First-principles data

* Hf5ZrC3N3 (space group P3m1), neutral N vacancy (site 1 of 3), 36-atom cell: r2SCAN meta-GGA mean outward displacement of first-shell atoms from the defect site 0.074 Å, greatest distance moved by any host atom 0.086 Å